| Compound | Symmetry | Theory | net magnetic moment μ [μB per atom] |
|---|---|---|---|
| Fe2Ge3 | R-3c | r²SCAN | 0.00 |